Calculated properties

Task: estimate the DFT (PBEsol) result for interstitial O in a heterostructure of monoclinic HfO2(010) between TiN(001) electrodes carrying 7.5 extra O per square nanometre (electrode side of interface 1, 2.4 Å from the interface, 9.4×10¹³ /cm²) (remark: one site in one model; the defect moves or rebonds away from this site; includes a wider rearrangement of the stack; only its sign was checked against measurements).
Answer: ΔΦ_B,n (> 0 when the effective work function increases) 0.02 eV

Task: estimate the DFT (r2SCAN) result for interstitial chlorine (Cl_i) in ferroelectric orthorhombic zirconia (remark: this charge state isn't settled).
Answer: Bader charge on Cl for defect charge state q = -3 -0.70 e

Task: estimate the r2SCAN on HSE06 geometries result for a carbon–carbon defect pair (C_i–C_i) in diamond (carbon) (charge +1, spin 1/2, about C2h symmetry, nucleus: C with 4 C at 1.41 to 1.56 Å, 3.25 Å from the atom with the most spin, mean of 2 alike).
Answer: site spin magnetisation (Voronoi-cell integration) 0.020 electrons

Task: estimate the DFT (r2SCAN) result for phosphorus at the oxygen position (PO) in InGaZnO4 (IGZO) (P2/m, no. 10) (row-ordered Ga/Zn, charge state -1, at the O site coordinated by 1 Zn (1.98 Å) and 3 In (2.15–2.17 Å)).
Answer: QTAIM charge of a single Zn atom 2.2 Å away from the defect centre 1.15 e, average net Bader charge of 3 indium atoms at a distance of 2.4 Å from the defect centre 1.69 e, QTAIM charge of a single O atom 3.0 Å away from the defect centre -1.30 e, average net Bader charge of 3 oxygen atoms at a distance of 3.1 Å from the defect centre -1.30 e, average net Bader charge of 2 oxygen atoms at a distance of 3.2 Å from the defect centre -1.31 e and average net Bader charge of 5 oxygen atoms at a distance of 3.4 Å from the defect centre -1.30 e

Q: What does r2SCAN ΔSCF give for Sn on Ga's site in β-Ga2O3 (C2/m) (charge +1, on the Ga site with 6 O at 1.94 to 2.07 Å, atom: Ga with 6 O at 1.92 to 2.13 Å, 3.1 Å from the defect) (remark: such values missed their lab check, which had only other elements)?
A: The Ga 2p binding energy shift with respect to the corresponding site in the pristine bulk is 0.46 eV, the Ga 2p core-level binding energy shift relative to the average over Ga sites in the perfect crystal is 0.41 eV, the initial-state contribution to the Ga 2p core-level shift relative to the same site in the perfect crystal is 0.46 eV and the final-state contribution to the Ga 2p core-level shift relative to the same site in the perfect crystal is 0.00 eV.

Q: What does optB88-vdW//rev-vdW-DF2 give for the reaction AlH(N(CH3)2)2* → Al(N(CH3)2)2* + H* on Al-terminated RuAl(100) (remark: the same calculation in rev-vdW-DF2 missed its lab check)?
A: The barrier height from the adsorbed reactant to the transition state is 1.22 eV and the E_TS relative to the gas-phase reactant is -2.13 eV.

Task: estimate the PBE0-D3(BJ)//ωB97X-D3(BJ) result for H⁺ fragment ion production via e⁻ + CHClBr → CClBr + H⁺ + 2e⁻ in the gas phase (remark: not checked against measurements).
Answer: reaction threshold energy from thermochemistry at 0 K 17.44 eV

Task: estimate the r2SCAN ΔSCF on r2SCAN+rVV10 geometries result for a C atom (in C5H8O2; bonded to H and 2 C) of reacted acetylacetone (enol) (inserted into a surface Si-Si bond) on Si(100)-(2×1), with one NH2 and one H on each dimer, and every NH2 on the same side of the row (coverage 0.85 per nm²) (remark: other products may be lower).
Answer: binding energy E_b of the carbon 1s level with respect to the vacuum level of the surface without adsorbates (calibrated to one measured line) 288.20 eV

Task: estimate the DFT (r2SCAN) result for diffusion of the Ni self-interstitial along the Σ5 (310)[001] symmetric tilt grain boundary in CsCl-type NiAl (remark: not checked against measurements).
Answer: defect segregation energy, E_seg, from the NiAl bulk to the boundary (negative for attraction) -3.70 eV

Task: estimate the hybrid DFT (HSE06) result for a substitutional fluorine impurity (F_O) in amorphous In-Ga-Zn-O of composition In:Ga:Zn = 1:2:1 (O position with first-shell Ga at 1.82, 1.85, 2.09 Å in the undefected host, E_F at the CB minimum, (1/2)F2 and (1/2)O2 as energy references) (remark: a learned potential made the glass; not checked against measurements; one site in one model; the ion has left its site, so it's more like an interstitial near a neutral vacancy).
Answer: energy of formation for charge state -1 -0.11 eV

Q: What does r2SCAN+rVV10 give for monoclinic (P21/c) ZrO2 with Ca on 3.12% of the cation sites and compensating vacancies on 1.56% of the O sites (clamped to the polar phase's (111) plane at +3% biaxial strain, in its own lowest orientation, one quasi-random Zr31CaO63 cell) (remark: not checked against measurements)?
A: The shortest edge length of the pseudo-cubic unit cell is 5.008 Å, the intermediate pseudo-cubic cell parameter is 5.172 Å and the longest cell edge in the pseudocubic setting is 5.368 Å.

Q: What does optB88-vdW//r2SCAN+rVV10 give for the reaction [C4H9O3P]H* + Mo(NtBu)2(NMe2)2 → [C4H9O3P]Mo(NtBu)2(NMe2)* + HNMe2 (Mo(NtBu)2(NMe2)2 = bis(tert-butylimido)bis(dimethylamido)molybdenum) at a full inhibitor layer of butylphosphonic acid (bound by BuPO3H2 + OH* → PC4H10O3* + H2O; 5.4 per nm²) on amorphous Al2O3 with 7.2×10¹⁴ OH/cm² (slab cell with a surface area of 1.11 nm²) (remark: not checked against measurements; one patch of a glass that a learned potential made; the reference layer relaxed to a lower form; the slab has a lower form)?
A: The ΔE_TS (vs. separated reactants) is 0.00 eV.

Task: estimate the r2SCAN+rVV10 result for MoF6 adsorbed on Cu2O(100) with bridging OH at an areal density of 5.6/nm², standing in for copper's native oxide (slab cell with a surface area of 1.43 nm²) (remark: a structure isn't fully relaxed; an electron probably moves on adsorption; the adsorbed molecule is an ion).
Answer: shortest F–H distance between the molecule and the surface (F in the molecule, H in the surface) 1.82 Å, percentage elongation of the most stretched Mo-F bond of the adsorbate 6 % and sum of the Bader net atomic charges over the adsorbed molecule -1.19 e

Task: estimate the HSE06 on r2SCAN+rVV10 geometries result for a free-standing HfO2 slab (parent phase: tetragonal P42/nmc, orientation: (110), cation layers: 8) (top and bottom surfaces each with 2 H2O added per 26 Å², Miller indices of the 3.6 × 3.6 × 5.2 Å cell) (remark: not checked against measurements; it may have no barrier to the lower form; only metastable).
Answer: relative energy (references: bulk monoclinic P21/c and free H2O, 0 K) 126.1 meV per cation

Task: estimate the PBEsol ΔSCF on r2SCAN+rVV10 geometries result for a C atom (bonded to 3 H and C) of intact adsorbed BuSH on Ru(0001), with a quarter layer of O in hcp hollows (2×2) (coverage 0.99 per nm²) (remark: not checked against measurements).
Answer: core-level C 1s binding-energy shift (relative to C bonded to 3 H and C in gaseous BuSH, after adding the adsorbate-free surface's work function) -1.18 eV

Q: What does r2SCAN+rVV10 give for the etch step (*CH2)(*O)2SiF + HF(g) + H2O(g) → (*CH2)(*O)SiF2 + *OH + H2O(g) (HF breaking the Si-O back bond, with H2O as the proton's relay; CH2 in place of one of the site's O neighbours) on OH-terminated SiO2(101) (α-cristobalite, single silanols, 4.9 OH nm⁻²) (1.63 nm² slab model)?
A: The Si-F distance at the transition state (a bond that the reaction forms) is 1.76 Å, the O-H distance at the transition state (a bond that the reaction forms, shorter of two) is 1.01 Å, the O-H distance at the transition state (a bond that the reaction forms, longer of two) is 1.76 Å, the scissile F–H bond length in the transition structure is 1.54 Å, the scissile O–H bond length in the transition structure is 1.01 Å and the scissile Si–O bond length in the transition structure is 1.77 Å.

Q: What does DFT (r2SCAN) give for a Ga dangling bond (backed by two As and one O) near the interface of Al2O3 on cation-terminated In0.5Ga0.5As(001) (0.5 Å into the In0.5Ga0.5As from interface 2, the lower cation-terminated (001) face of In0.5Ga0.5As against Al2O3, total charge 0, reaction: Ga• + H2O → Ga-OH + H) (remark: one path at one site in one model; the released atom ends up bonded, not free; not checked against measurements)?
A: The saddle-point energy relative to the neutral dangling bond and H2O at infinite separation is 0.38 eV.

Q: What does LAK on r2SCAN geometries give for an O atom (bonded to 3 In and 1 Ga at 1.92 to 2.32 Å) in amorphous InGaZnO_x (In/Ga/Zn molar ratio 2/1/1) (non-defective cell, melt-quench realization 2) (remark: such values missed their lab check; a learned potential made the glass)?
A: The ¹⁷O quadrupole coupling constant (C_Q) is -2.17 MHz.

Task: estimate the transition-state theory with Eckart tunneling on PW6B95-D3(BJ)//ωB97X-D3(BJ) result for the gas-phase oxidative addition Rh(acac)(CO) + N2H4 → Rh(acac)(NH2)2(CO) (acac: acetylacetonate) (remark: the same calculation in ωB97M-V missed its lab check on rates; spin-contaminated; may be far slower at low pressure).
Answer: log10 of the high-pressure-limit rate constant (cm³ molecule⁻¹ s⁻¹) at 100 °C -20.5, log10 of the high-pressure-limit rate constant (cm³ molecule⁻¹ s⁻¹) at 200 °C -19.2, log10 of the high-pressure-limit rate constant (cm³ molecule⁻¹ s⁻¹) at 300 °C -18.4 and log10 of the high-pressure-limit rate constant (cm³ molecule⁻¹ s⁻¹) at 400 °C -17.7

Task: estimate the transition-state theory on rev-vdW-DF2//r2SCAN+rVV10 result for the reaction Hthd → thd* + H* (by O-H scission; Hthd = 2,2,6,6-tetramethyl-3,5-heptanedione (enol)) on clean (111) surface of copper (1.48 nm² slab cell, gas phase at 10 Pa) (remark: this method missed its lab check on sticking probabilities; assumes that the H is carried off).
Answer: log10 of the net turnover frequency in s⁻¹ at 150 °C, neglecting competing reactions -3.8, log10 of the net turnover frequency in s⁻¹ at 250 °C, neglecting competing reactions -3.1, log10 of the net turnover frequency in s⁻¹ at 350 °C, neglecting competing reactions -2.6 and log10 of the net turnover frequency in s⁻¹ at 450 °C, neglecting competing reactions -2.2

Q: What does DFT-LDA give for magnesium and niobium co-doped GaN, rocksalt phase, at 33.3% and 16.7% of the cation sites, respectively (0 GPa, Ga24Mg16Nb8N48 quasirandom supercell, single configuration) (remark: the same calculation in HSE06 missed its lab check)?
A: The calculated band gap E_g (counting any defect levels) is 1.24 eV.

Q: What does scalar-relativistic PBE0 give for a free pair of neutral beryllium and copper atoms (pair energy minus the sum of the isolated-atom energies, lowest state found) (remark: not checked against measurements)?
A: The interaction potential at an internuclear distance of 0.1 Å is 8265.6 eV, the interaction potential at an internuclear distance of 0.125 Å is 5763.6 eV, the interaction potential at an internuclear distance of 0.15 Å is 4199.7 eV, the interaction potential at an internuclear distance of 0.2 Å is 2401.8 eV, the interaction potential at an internuclear distance of 0.25 Å is 1471.8 eV and the interaction potential at an internuclear distance of 0.3 Å is 956.7 eV.

Q: What does r2SCAN+rVV10 give for an antiparallel bilayer of ZrS2 on GaSe midway between AbbA BaC and AbbA CbA stacking (sites lettered from the bottom, anions in capitals, strained to a common lattice) (remark: not checked against measurements)?
A: The relative energy ΔE referenced to AbbA BaC stacking is 7.69 meV per unit cell, the perpendicular distance between facing atomic planes of neighbouring layers is 3.270 Å and the ΔV (top vacuum − bottom vacuum) is -69.0 mV.

Q: What does PBEsol on r2SCAN geometries give for an interstitial Bi atom in organosilicate glass (SiCOH) with a single methyl group per Si (defect charge -1, E_F at mid-gap, mean over cells (lowest-energy site in each)) (remark: not checked against measurements; the glass is a bond-switching model)?
A: The solution energy with respect to elemental bulk Bi is 3.88 eV and the E_sol vs. isolated Bi atom is 0.98 eV.

Q: What does r2SCAN+rVV10 give for parallel-stacked bilayer GaS in the AbbA BccB configuration (stacking read from the bottom up, capitals denote anions, doped in a symmetric double-gate geometry, carrier temperature 300 K, ions clamped, steps taken as upper minus lower vacuum after extrapolating each to halfway between the outermost atomic planes) (remark: this method missed its lab check)?
A: The electrostatic potential step Δφ at a 2D hole density of 3×10¹³ cm⁻² is -6.1 mV, the electrostatic potential step Δφ at a 2D hole density of 1×10¹³ cm⁻² is -8.5 mV, the electrostatic potential step Δφ at a 2D hole density of 0.3×10¹³ cm⁻² is -9.7 mV, the electrostatic potential step without doping is -10.3 mV, the out-of-plane potential step at electron sheet concentration n_s = 0.3×10¹³ cm⁻² is -9.4 mV and the out-of-plane potential step at electron sheet concentration n_s = 1×10¹³ cm⁻² is -7.7 mV.

Task: estimate the PBEsol on r2SCAN+rVV10 geometries result for an anatase TiO2 supercell of 8 formula units with 1 Ti replaced by Ga and 1 H added interstitially (stress-free P1 structure, lowest-energy arrangement identified, parent anatase axes, a ≤ b) (remark: this method missed its lab check).
Answer: ε_∞ along a 6.51, clamped-ion permittivity along the b axis 6.29 and electronic (ion-clamped) permittivity along c 5.78

Q: What does DFT (PBEsol) give for a (110) SrO/BaO superlattice in the rock-salt structure (alternating layers 1 and 1 cation planes thick, unstressed, P4mm structure, pseudocubic setting with a ≤ b) (remark: the same calculation in r2SCAN+rVV10 missed its lab check; functionals disagree on how polar it is; the cell is polar, so this may be a frozen ferroelectric's response)?
A: The soft phonon frequency for polarization along a is 92 cm⁻¹, the soft-mode frequency along the b axis is 92 cm⁻¹, the soft phonon frequency for polarization along c is 157 cm⁻¹, the relative contribution of the soft mode to the lattice dielectric constant along a is 0.55, the Δε_soft/ε_ion along b is 0.55 and the soft-mode fraction of the ionic dielectric tensor component ε_ion,cc is 0.38.

Task: estimate the PBE0-D3(BJ)//ωB97X-D3(BJ) result for gaseous Pd(acac)⁺ (singlet, cation of: (acetylacetonato)palladium).
Answer: ΔE(singlet → triplet) excluding zero-point energy 0.40 eV

Q: What does r2SCAN with semicore states give for an O atom (bonded to 2 In and 3 Zn at 1.96 to 2.45 Å) in amorphous In-Zn oxide (In:Zn = 1:1) (defect-free, quenched sample 1) (remark: such values missed their lab check; a learned potential made the glass)?
A: The ¹⁷O quadrupole coupling constant (C_Q) is 1.31 MHz.

Task: estimate the B2GP-PLYP-D3(BJ)//ωB97X-D3(BJ) result for the electron-induced dipolar dissociation of gaseous TaCl3Br into Br⁻ and TaCl3⁺ (remark: not checked against measurements).
Answer: reaction threshold energy from thermochemistry at 0 K 8.05 eV

Task: estimate the DFT (r2SCAN) result for a Zn atom (bonded to 4 O; 2.90 Å from the defect) at interstitial H (charge -1; as H on metal; nearest metals In at 1.7 Å, In at 2.1 Å, Zn at 2.9 Å, Ga at 3.0 Å and In at 3.1 Å) in amorphous InGaZnO_x (In/Ga/Zn molar ratio 4/2/3) (remark: such values missed their lab check; a learned potential made the glass; usually not the lowest form at this charge).
Answer: electric quadrupole interaction constant C_Q(⁶⁷Zn) 32.0 MHz and EFG asymmetry parameter η 0.44

Task: estimate the optB86b-vdW result for a bilayer of H-MoSTe (S-Mo-Te from the bottom) on MoSe2 sliding from AbA BcB to AbA CaC stacking (sites labeled bottom to top, uppercase for anions and lowercase for cations, strained to the same lattice parameter) (remark: not checked against measurements; sensitive to the choice of valence shells).
Answer: interlayer binding energy (in AbA BcB stacking) 25.94 meV/Å², sliding barrier (out of AbA BcB stacking) 22.62 meV per unit cell, sliding barrier per area (out of AbA BcB stacking) 2.377 meV/Å², energy barrier along the sliding pathway from the AbA CaC-stacked structure 13.83 meV per unit cell and peak interlayer shear stress (out of AbA BcB stacking) 596 MPa